{"compound": "orthorhombic B7 Mg1", "space_group": "Imma", "system": "p-type transport", "method": "HSE06+SOC", "300 K Seebeck coefficient when doped to 1e+18 carriers per cubic centimeter [μV K⁻¹]": 633, "300 K Seebeck coefficient when doped to 1e+19 carriers per cubic centimeter [μV K⁻¹]": 435, "300 K Seebeck coefficient when doped to 1e+20 carriers per cubic centimeter [μV K⁻¹]": 240, "300 K Seebeck coefficient when doped to 1e+21 carriers per cubic centimeter [μV K⁻¹]": 70}
{"compound": "orthorhombic Ca2 N3 P1", "space_group": "Cmce", "system": "p-type transport", "method": "r2SCAN+SOC", "300 K Seebeck coefficient when doped to 1e+18 carriers per cubic centimeter [μV K⁻¹]": 591, "300 K Seebeck coefficient when doped to 1e+19 carriers per cubic centimeter [μV K⁻¹]": 393, "300 K Seebeck coefficient when doped to 1e+20 carriers per cubic centimeter [μV K⁻¹]": 199, "300 K Seebeck coefficient when doped to 1e+21 carriers per cubic centimeter [μV K⁻¹]": 50}
{"compound": "rhombohedral Bi2 Mg1 Te4", "space_group": "R-3m", "system": "p-type transport", "method": "HSE06+SOC", "300 K Seebeck coefficient when doped to 1e+18 carriers per cubic centimeter [μV K⁻¹]": 283, "300 K Seebeck coefficient when doped to 1e+19 carriers per cubic centimeter [μV K⁻¹]": 151, "300 K Seebeck coefficient when doped to 1e+20 carriers per cubic centimeter [μV K⁻¹]": 79, "300 K Seebeck coefficient when doped to 1e+21 carriers per cubic centimeter [μV K⁻¹]": 44}
{"compound": "rhombohedral Ga1 P1 S1 Zn1", "space_group": "R3m", "system": "p-type transport", "method": "HSE06+SOC", "300 K Seebeck coefficient when doped to 1e+18 carriers per cubic centimeter [μV K⁻¹]": 463, "300 K Seebeck coefficient when doped to 1e+19 carriers per cubic centimeter [μV K⁻¹]": 277, "300 K Seebeck coefficient when doped to 1e+20 carriers per cubic centimeter [μV K⁻¹]": 131, "300 K Seebeck coefficient when doped to 1e+21 carriers per cubic centimeter [μV K⁻¹]": 40}
{"compound": "triclinic Ca2 O10 Si2 Ti1 Zr1", "space_group": "P-1", "system": "negative charge carriers (e⁻)", "method": "r2SCAN+SOC", "remark": "The electrons are so heavy that they may hop rather than move in bands, which the calculation assumes", "300 K Seebeck coefficient when doped to 1e+18 carriers per cubic centimeter [μV K⁻¹]": -756, "300 K Seebeck coefficient when doped to 1e+19 carriers per cubic centimeter [μV K⁻¹]": -558, "300 K Seebeck coefficient when doped to 1e+20 carriers per cubic centimeter [μV K⁻¹]": -358, "300 K Seebeck coefficient when doped to 1e+21 carriers per cubic centimeter [μV K⁻¹]": -153}
{"compound": "monoclinic Ag1 Al1 S1 Te1", "space_group": "Cc", "system": "negative charge carriers (e⁻)", "method": "HSE06+SOC", "300 K Seebeck coefficient when doped to 1e+18 carriers per cubic centimeter [μV K⁻¹]": -279, "300 K Seebeck coefficient when doped to 1e+19 carriers per cubic centimeter [μV K⁻¹]": -111, "300 K Seebeck coefficient when doped to 1e+20 carriers per cubic centimeter [μV K⁻¹]": -29}
{"compound": "tetragonal Ag2 Be1 Se4 Si1", "space_group": "I-4", "system": "negative charge carriers (e⁻)", "method": "r2SCAN+SOC", "300 K Seebeck coefficient when doped to 1e+18 carriers per cubic centimeter [μV K⁻¹]": -272, "300 K Seebeck coefficient when doped to 1e+19 carriers per cubic centimeter [μV K⁻¹]": -106, "300 K Seebeck coefficient when doped to 1e+20 carriers per cubic centimeter [μV K⁻¹]": -28}
{"compound": "rhombohedral B3 In1 O9 Sr3", "space_group": "R-3", "system": "p-type transport", "method": "r2SCAN+SOC", "remark": "The holes are so heavy that they may hop rather than move in bands, which the calculation assumes", "300 K Seebeck coefficient when doped to 1e+18 carriers per cubic centimeter [μV K⁻¹]": 817, "300 K Seebeck coefficient when doped to 1e+19 carriers per cubic centimeter [μV K⁻¹]": 619, "300 K Seebeck coefficient when doped to 1e+20 carriers per cubic centimeter [μV K⁻¹]": 420, "300 K Seebeck coefficient when doped to 1e+21 carriers per cubic centimeter [μV K⁻¹]": 218}